Calculated properties

When N_S (site 2 of 3) in Pb2SSe (Pm, monoclinic) (substituted fraction x = 1/6) is calculated with vdW-DF (remark: doubtful: it includes the strain energy of another functional's geometry), the ΔE_sub is 3.79 eV.
We ran DFT-r2SCAN on Al substituting for Ge in TaNb2Ge2 (P4/mbm) (1 in 12) and found that its ΔE_sub is -0.06 eV.
When Zn_Cd (site 1 of 4) in Cd6S5Se (R3, rhombohedral) (substituted fraction x = 1/12) is calculated with OFR2 (remark: doubtful: it includes the strain energy of another functional's geometry), the ΔE_sub is -0.24 eV.
We ran DFT-r2SCAN on Li_Ag in ScPt2Ag (I4/mmm, tetragonal) (substituted fraction x = 1/8) and found that its ΔE_sub is -0.75 eV.
When Pd_Si in Y5Si3 (P63/mcm, hexagonal) (substituted fraction x = 1/12) is calculated with r2SCAN+SOC, the ΔE_sub is 0.73 eV.
When Sc_Ti in TiVMo2O6 (R3, rhombohedral) (substituted fraction x = 1/4) is calculated with DFT-PBEsol (remark: doubtful), the ΔE_sub is -0.87 eV.
When Zn_Ge (site 3 of 3) in Sr4SiGe3 (Pmm2, orthorhombic) (substituted fraction x = 1/12) is calculated with DFT-r2SCAN, the ΔE_sub is 0.76 eV.
We ran r2SCAN+D3(BJ) on N_S (site 5 of 5) in Zr4S5SeTe2 (Pm, monoclinic) (substituted fraction x = 1/15) and found that its ΔE_sub is 1.05 eV.
We ran DFT-r2SCAN on Zn substituting for Al (site 6 of 6) in CoCu3Al6 (P3m1) (1 in 18) and found that its ΔE_sub is 0.09 eV.
We ran DFT (LDA) on Pb_Sc in ScGa2AlN4 (Pm, monoclinic) (substituted fraction x = 1/4) (remark: doubtful: it includes the strain energy of another functional's geometry) and found that its ΔE_sub is 6.11 eV.
We ran r2SCAN+SOC on As_P (next to 4 Nb, 4 P and 1 Ta) in TaNbSi2P2 (P4mm, tetragonal) (substituted fraction x = 1/16) and found that its ΔE_sub is 0.33 eV.
When Si substituting for Ga in Hf3Ta2Ga3 (P63/mcm) (1 in 12) is calculated with PET-OMAD-S (machine-learned potential), the ΔE_sub is -0.99 eV.
We ran DFT-HSE06 on Ti_Ga in chalcopyrite AgGaSe2 (substituted fraction x = 1/8) and found that its ΔE_sub is -0.97 eV.
We ran DFT-r2SCAN on Si_Al in ZrCu4Al (F-43m, cubic) (substituted fraction x = 1/4) and found that its ΔE_sub is 1.14 eV.
We ran DFT-PBEsol on Au_Ni (next to 12 Ni) in Fe3Ni13 (P-6m2, hexagonal) (substituted fraction x = 1/39) and found that its ΔE_sub is 0.46 eV.
When Ir_Ru (next to 6 Sc and 2 Sn) in Sc2Ru3Sn (P-3m1, trigonal) (substituted fraction x = 1/18) is calculated with DFT-HSE06, the ΔE_sub is -1.02 eV.
When Bi substituting for Pd in Pd3In7 (Im-3m) (1 in 12) is calculated with DFT-r2SCAN (remark: doubtful), the ΔE_sub is 2.84 eV.
When Mg_Al in β1-Cu3Al (Fm-3m, cubic) (substituted fraction x = 1/8) is calculated with DFT-r2SCAN (remark: doubtful), the ΔE_sub is 0.58 eV.
We ran r2SCAN+SOC on Ga_Zn in LaZnC (C2/m, monoclinic) (substituted fraction x = 1/8) (remark: doubtful: it includes the strain energy of another functional's geometry) and found that its ΔE_sub is -0.74 eV.
When Al_Cu in orthorhombic CuGeO3 (substituted fraction x = 1/8) is calculated with BEEF-vdW (remark: not the ground state; doubtful: it includes the strain energy of another functional's geometry), the ΔE_sub is -5.75 eV.
When P substituting for Se in 1T-VSe2 (P-3m1) (1 in 18) is calculated with DFT (LDA) (remark: doubtful: it includes the strain energy of another functional's geometry), the ΔE_sub is 0.82 eV.
When Sb_Se (site 3 of 3) in K2TeSe3 (P21/c, monoclinic) (substituted fraction x = 1/12) is calculated with DFT-HSE06 (remark: doubtful: it includes the strain energy of another functional's geometry), the ΔE_sub is 0.98 eV.
We ran DFT-PBEsol on Mn substituting for Ni in W6PtNi (P4/mmm) (1 in 4) and found that its ΔE_sub is 0.87 eV.
We ran DFT (LDA) on vanadium incorporated on the Pt sublattice in fluorite-type PtSn2 (Fm-3m, cubic) (substituted fraction x = 1/8) (remark: doubtful) and found that its ΔE_sub is 2.03 eV.